{"compound": "magnesium pyrovanadate", "space_group": "P-1", "system": "-0.8% [100] uniaxial strain", "method": "r2SCAN+rVV10", "calculated direct band gap [eV]": 3.106}
{"compound": "sphalerite-type cadmium(II) telluride", "system": "-1% (111) biaxial strain", "method": "LC-ωPBE", "calculated direct band gap [eV]": 6.038, "experiment": "unstrained CdTe (cubic, F-43m): band gap = 1.45 eV"}
{"compound": "Sc2S2Te", "space_group": "Immm", "system": "+4.5% (100) biaxial strain", "method": "M08-HX", "calculated direct band gap [eV]": 4.580}
{"compound": "Ba2ScO3F", "space_group": "P4/nmm", "system": "-0.8% uniaxial strain along [001]", "method": "PBEsol", "calculated direct band gap [eV]": 3.769}
{"compound": "Zn3S2Te", "space_group": "I-4m2", "system": "+3.6% biaxial strain in the (001) plane", "method": "LDA", "calculated direct band gap [eV]": 1.277}
{"compound": "MgCdZnS3", "space_group": "P1", "system": "on the lattice of MgCdZnSe3", "method": "DD-r2SCANH", "calculated direct band gap [eV]": 3.409}
{"compound": "2H-YCuO2", "space_group": "P63/mmc", "system": "+0.8% biaxial strain in the (10-10) plane", "method": "HSE06", "calculated direct band gap [eV]": 4.117}
{"compound": "LaBi2O4I", "space_group": "P4/mmm", "method": "PBEsol", "calculated direct band gap [eV]": 1.682}
{"compound": "GaAlN2", "space_group": "P4/nmm", "system": "-0.8% (001) biaxial strain", "method": "LDA", "calculated direct band gap [eV]": 2.281}
{"compound": "CsCl3", "space_group": "R-3m", "system": "on the lattice of CsBr3", "method": "HISS", "calculated direct band gap [eV]": 4.833}
{"compound": "CaSn2Se3", "space_group": "Immm", "method": "DD-RSH-CAM", "calculated direct band gap [eV]": 0.918}
{"compound": "Cu2Ga2SeTe3", "space_group": "C2", "method": "revPBE0+SOC", "calculated direct band gap [eV]": 1.727}
{"compound": "Zn4Te3Se", "space_group": "Amm2", "method": "BEEF-vdW", "calculated direct band gap [eV]": 0.763}
{"compound": "Rb5CuO2Te", "space_group": "P4/mmm", "method": "HSE06", "calculated direct band gap [eV]": 2.171}
{"compound": "Sn3Pb3S2Se4", "space_group": "C2", "system": "+0.5% (010) biaxial strain", "method": "TPSSh", "remark": "doubtful: the gap is so narrow that the bands may be crossed or inverted", "calculated direct band gap [eV]": 0.128}
{"compound": "AgGaCl3Br", "space_group": "P1", "method": "HSE06", "calculated direct band gap [eV]": 4.740}